Calculated properties

## GaSb, (110) plane strained biaxially by +1.5%
DFT-PBEsol results
lowest optical phonon at the zone centre (negative if imaginary): 217.1 cm⁻¹

## orthorhombic BaCaAsI (space group Pmm2)
PET-OMAD-S (machine-learned potential) results
lowest optical phonon at the zone centre (negative if imaginary): 21.78 cm⁻¹